First-principles data

When W_Ru at the (110) APB in ruthenium monoaluminide (Pm$\bar{3}$m, #221) (R = 1/2[1$\bar{1}$1], after in-plane sliding away from the ideal structure) is calculated with r2SCAN, the nearest-neighbor distance of W on the site nearest the fault plane is 2.599 angstrom, the nearest-neighbor distance of W far from the fault is 2.741 angstrom and the relaxation volume at a bulk-like site far from the fault plane is 4.4 Å^3.

When W on Mo's site at the 1/2⟨111⟩ screw dislocation in Mo (Im-3m) (Burgers vector 1/2⟨111⟩, line along ⟨111⟩, one defect per 8.1 Å of line) is calculated with PBEsol, the shortest interatomic distance to W in the bulk crystal is 2.71 angstrom and the Lowdin charge of W, bulk is 0.13 e.